First-principles data

r²SCAN gives Co10GaB3 in Fm-3m an equilibrium crystal shape (ECS) elongation of 1, a Wulff shape flatness of 1, a surface energy weighted by Wulff facet area fractions of 2.36 J/m^2, a formation energy of a 5-nanometer particle of 0.095 eV per atom and a sphericity of the equilibrium crystal shape of 0.97. r2SCAN+rVV10 predicts that La5Os2Si2Sb2O3Br in P4mm has an equilibrium crystal shape (ECS) elongation of 1, a Wulff shape flatness of 4.97, a fractional area of the dominant set of symmetry-equivalent faces on the Wulff polyhedron of 71 %, a surface energy weighted by Wulff facet area fractions of 0.59 J/m^2, a formation energy of a 5-nanometer particle of -1.930 eV per atom and a sphericity of the equilibrium crystal shape of 0.62. r²SCAN predicts that Hf3TiN in C2/m has an equilibrium crystal shape (ECS) elongation of 1.1, a Wulff shape flatness of 1.04, a fractional area of the dominant set of symmetry-equivalent faces on the Wulff polyhedron of 23 %, a surface energy weighted by Wulff facet area fractions of 1.99 J/m^2, a formation energy of a 5-nanometer particle of -0.502 eV per atom and a sphericity of the equilibrium crystal shape of 0.94. r2SCAN+rVV10 gives Hg2SnGeAs4 in I-4 an equilibrium crystal shape (ECS) elongation of 1.01, a Wulff shape flatness of 1, a fractional area of the dominant set of symmetry-equivalent faces on the Wulff polyhedron of 25 %, a surface energy weighted by Wulff facet area fractions of 0.61 J/m^2, a formation energy of a 5-nanometer particle of 0.113 eV per atom and a sphericity of the equilibrium crystal shape of 0.97. r²SCAN predicts that BaSrPt2O6 in P21/c has an equilibrium crystal shape (ECS) elongation of 3.2, a Wulff shape flatness of 1.1, a fractional area of the dominant set of symmetry-equivalent faces on the Wulff polyhedron of 29 %, a surface energy weighted by Wulff facet area fractions of 0.74 J/m^2, a formation energy of a 5-nanometer particle of -1.616 eV per atom and a sphericity of the equilibrium crystal shape of 0.78. r2SCAN+rVV10 predicts that Ba7Hf4O13(O2)2 in P21/c has an equilibrium crystal shape (ECS) elongation of 1.08, a Wulff shape flatness of 1.93, a fractional area of the dominant set of symmetry-equivalent faces on the Wulff polyhedron of 52 %, a surface energy weighted by Wulff facet area fractions of 0.91 J/m^2, a formation energy of a 5-nanometer particle of -3.167 eV per atom and a sphericity of the equilibrium crystal shape of 0.79. r²SCAN predicts that Zr3AlO in Cmcm has an equilibrium crystal shape (ECS) elongation of 1.08, a Wulff shape flatness of 1.08, a fractional area of the dominant set of symmetry-equivalent faces on the Wulff polyhedron of 26 %, a surface energy weighted by Wulff facet area fractions of 1.77 J/m^2, a formation energy of a 5-nanometer particle of -1.175 eV per atom and a sphericity of the equilibrium crystal shape of 0.95. r²SCAN predicts that Ta9W12SnBi in P4/nmm has an equilibrium crystal shape (ECS) elongation of 1, a Wulff shape flatness of 11.43, a fractional area of the dominant set of symmetry-equivalent faces on the Wulff polyhedron of 86 %, a surface energy weighted by Wulff facet area fractions of 0.58 J/m^2 and a sphericity of the equilibrium crystal shape of 0.41. r²SCAN predicts that MgGa2GeN4 in I-42m has an equilibrium crystal shape (ECS) elongation of 1, a Wulff shape flatness of 1, a fractional area of the dominant set of symmetry-equivalent faces on the Wulff polyhedron of 63 %, a surface energy weighted by Wulff facet area fractions of 2.02 J/m^2, a formation energy of a 5-nanometer particle of -0.478 eV per atom and a sphericity of the equilibrium crystal shape of 0.91. r2SCAN+rVV10 gives Ca2Cu2Sn3 in Cmcm an equilibrium crystal shape (ECS) elongation of 1.04, a Wulff shape flatness of 1.01, a fractional area of the dominant set of symmetry-equivalent faces on the Wulff polyhedron of 38 %, a surface energy weighted by Wulff facet area fractions of 0.87 J/m^2, a formation energy of a 5-nanometer particle of -0.278 eV per atom and a sphericity of the equilibrium crystal shape of 0.95. r2SCAN+rVV10 predicts that ordered Cd0.75Zn0.25Te in P-43m has an equilibrium crystal shape (ECS) elongation of 1, a Wulff shape flatness of 1, a fractional area of the dominant set of symmetry-equivalent faces on the Wulff polyhedron of 96 %, a surface energy weighted by Wulff facet area fractions of 0.39 J/m^2, a formation energy of a 5-nanometer particle of -0.410 eV per atom and a sphericity of the equilibrium crystal shape of 0.92. r2SCAN+rVV10 predicts that Ca3C18F2 in Cm (remark: with most of the surface rearranged) has an equilibrium crystal shape (ECS) elongation of 1.11, a Wulff shape flatness of 5.03, a fractional area of the dominant set of symmetry-equivalent faces on the Wulff polyhedron of 46 %, a surface energy weighted by Wulff facet area fractions of 0.74 J/m^2, a formation energy of a 5-nanometer particle of -0.456 eV per atom and a sphericity of the equilibrium crystal shape of 0.58. r²SCAN predicts that Co7Pt in Fm-3m has an equilibrium crystal shape (ECS) elongation of 1, a Wulff shape flatness of 1, a surface energy weighted by Wulff facet area fractions of 2.24 J/m^2, a formation energy of a 5-nanometer particle of 0.194 eV per atom and a sphericity of the equilibrium crystal shape of 0.95. r²SCAN gives HfMnAs in Pnma an equilibrium crystal shape (ECS) elongation of 1.05, a Wulff shape flatness of 1.05, a fractional area of the dominant set of symmetry-equivalent faces on the Wulff polyhedron of 34 %, a surface energy weighted by Wulff facet area fractions of 1.52 J/m^2, a formation energy of a 5-nanometer particle of -0.570 eV per atom and a sphericity of the equilibrium crystal shape of 0.94. r²SCAN gives D019 Mn3Ga in P63/mmc an equilibrium crystal shape (ECS) elongation of 1.11, a Wulff shape flatness of 1, a fractional area of the dominant set of symmetry-equivalent faces on the Wulff polyhedron of 42 %, a surface energy weighted by Wulff facet area fractions of 1.40 J/m^2, a formation energy of a 5-nanometer particle of 0.010 eV per atom and a sphericity of the equilibrium crystal shape of 0.93. r2SCAN+rVV10 gives Cu2HgSnSe2S2 in C2 an equilibrium crystal shape (ECS) elongation of 1, a Wulff shape flatness of 1.18, a fractional area of the dominant set of symmetry-equivalent faces on the Wulff polyhedron of 21 %, a surface energy weighted by Wulff facet area fractions of 0.53 J/m^2, a formation energy of a 5-nanometer particle of -0.258 eV per atom and a sphericity of the equilibrium crystal shape of 0.95. r2SCAN+rVV10 gives Ba16Hf8S35 in P1 an equilibrium crystal shape (ECS) elongation of 1.11, a Wulff shape flatness of 1.78, a fractional area of the dominant set of symmetry-equivalent faces on the Wulff polyhedron of 50 %, a surface energy weighted by Wulff facet area fractions of 0.50 J/m^2 and a formation energy of a 5-nanometer particle of -2.006 eV per atom. r²SCAN predicts that Ti24Ge5N21 in P3m1 has an equilibrium crystal shape (ECS) elongation of 1, a Wulff shape flatness of 2.25, a fractional area of the dominant set of symmetry-equivalent faces on the Wulff polyhedron of 50 %, a surface energy weighted by Wulff facet area fractions of 1.64 J/m^2, a formation energy of a 5-nanometer particle of -1.529 eV per atom and a sphericity of the equilibrium crystal shape of 0.81. r2SCAN+rVV10 predicts that CsSn7Se8S6 in R-3 has an equilibrium crystal shape (ECS) elongation of 1, a Wulff shape flatness of 2.83, a fractional area of the dominant set of symmetry-equivalent faces on the Wulff polyhedron of 54 %, a surface energy weighted by Wulff facet area fractions of 0.25 J/m^2, a formation energy of a 5-nanometer particle of -0.486 eV per atom and a sphericity of the equilibrium crystal shape of 0.75. r2SCAN+rVV10 predicts that W7Mo4Tc2Pb in P4/nmm has an equilibrium crystal shape (ECS) elongation of 1, a fractional area of the dominant set of symmetry-equivalent faces on the Wulff polyhedron of 82 % and a surface energy weighted by Wulff facet area fractions of 0.98 J/m^2. r2SCAN+rVV10 gives Cs3Ta18W12Sn2Sb4 in C2/m an equilibrium crystal shape (ECS) elongation of 1.11, a Wulff shape flatness of 10.97, a fractional area of the dominant set of symmetry-equivalent faces on the Wulff polyhedron of 86 %, a surface energy weighted by Wulff facet area fractions of 0.44 J/m^2 and a sphericity of the equilibrium crystal shape of 0.40. r²SCAN predicts that Bi2Zr5O13 in P21/c has an equilibrium crystal shape (ECS) elongation of 1.17, a Wulff shape flatness of 4.77, a fractional area of the dominant set of symmetry-equivalent faces on the Wulff polyhedron of 73 %, a surface energy weighted by Wulff facet area fractions of 0.46 J/m^2, a formation energy of a 5-nanometer particle of -3.024 eV per atom and a sphericity of the equilibrium crystal shape of 0.59. r2SCAN+rVV10 predicts that Hf3GeN2 in P63/mmc has an equilibrium crystal shape (ECS) elongation of 1.26, a Wulff shape flatness of 1, a surface energy weighted by Wulff facet area fractions of 2.09 J/m^2, a formation energy of a 5-nanometer particle of -1.254 eV per atom, a sphericity of the equilibrium crystal shape of 0.94 and a relative area of the {0001} form in the equilibrium morphology of 5 %. r²SCAN predicts that Ta5W17GeSb in I4/mmm has an equilibrium crystal shape (ECS) elongation of 1, a Wulff shape flatness of 31.69, a fractional area of the dominant set of symmetry-equivalent faces on the Wulff polyhedron of 94 % and a sphericity of the equilibrium crystal shape of 0.23. r²SCAN predicts that hafnium tungstate in C2/c has an equilibrium crystal shape (ECS) elongation of 1.84, a Wulff shape flatness of 1.14, a fractional area of the dominant set of symmetry-equivalent faces on the Wulff polyhedron of 48 %, a surface energy weighted by Wulff facet area fractions of 0.59 J/m^2, a formation energy of a 5-nanometer particle of -2.628 eV per atom and a sphericity of the equilibrium crystal shape of 0.87. r2SCAN+U gives Y3CuO6 in P-1 an equilibrium crystal shape (ECS) elongation of 1.1, a Wulff shape flatness of 1.19, a fractional area of the dominant set of symmetry-equivalent faces on the Wulff polyhedron of 33 %, a surface energy weighted by Wulff facet area fractions of 1.17 J/m^2, a formation energy of a 5-nanometer particle of -2.994 eV per atom and a sphericity of the equilibrium crystal shape of 0.88. r2SCAN+rVV10 predicts that NbPSe in Immm has an equilibrium crystal shape (ECS) elongation of 1.15, a Wulff shape flatness of 1.71, a fractional area of the dominant set of symmetry-equivalent faces on the Wulff polyhedron of 61 %, a surface energy weighted by Wulff facet area fractions of 0.81 J/m^2, a formation energy of a 5-nanometer particle of -0.731 eV per atom and a sphericity of the equilibrium crystal shape of 0.83. r²SCAN predicts that WC-type molybdenum mononitride has an equilibrium crystal shape (ECS) elongation of 1, a Wulff shape flatness of 1.03, a fractional area of the dominant set of symmetry-equivalent faces on the Wulff polyhedron of 37 %, a surface energy weighted by Wulff facet area fractions of 1.77 J/m^2, a formation energy of a 5-nanometer particle of -0.266 eV per atom and a sphericity of the equilibrium crystal shape of 0.96. r²SCAN gives GaB6 in R-3m an equilibrium crystal shape (ECS) elongation of 1.3, a Wulff shape flatness of 1, a fractional area of the dominant set of symmetry-equivalent faces on the Wulff polyhedron of 36 %, a surface energy weighted by Wulff facet area fractions of 1.54 J/m^2, a formation energy of a 5-nanometer particle of 0.256 eV per atom and a sphericity of the equilibrium crystal shape of 0.94. r2SCAN+rVV10 predicts that Sr3GeO in Pnma has an equilibrium crystal shape (ECS) elongation of 1.05, a Wulff shape flatness of 1, a fractional area of the dominant set of symmetry-equivalent faces on the Wulff polyhedron of 57 %, a surface energy weighted by Wulff facet area fractions of 0.79 J/m^2, a formation energy of a 5-nanometer particle of -1.473 eV per atom and a sphericity of the equilibrium crystal shape of 0.91. r2SCAN+rVV10 predicts that RbPrSe4 in P4/nbm (remark: with most of the surface rearranged) has an equilibrium crystal shape (ECS) elongation of 1, a Wulff shape flatness of 1.28, a fractional area of the dominant set of symmetry-equivalent faces on the Wulff polyhedron of 29 %, a surface energy weighted by Wulff facet area fractions of 0.53 J/m^2, a formation energy of a 5-nanometer particle of -1.257 eV per atom and a sphericity of the equilibrium crystal shape of 0.96. r²SCAN gives Sc2Zr2GeSi2Se in Cmcm an equilibrium crystal shape (ECS) elongation of 1.01, a Wulff shape flatness of 3.48, a fractional area of the dominant set of symmetry-equivalent faces on the Wulff polyhedron of 61 % and a formation energy of a 5-nanometer particle of -1.027 eV per atom.